First-principles data

Ba2PtS3 (space group Immm, #71) | r²SCAN+rVV10 | Ba-5d N(EF) per eV per Ba atom: 0.060 | Pt-5d N(EF) per eV per Pt atom: 0.93 | S-3p N(EF) per eV per S atom: 0.29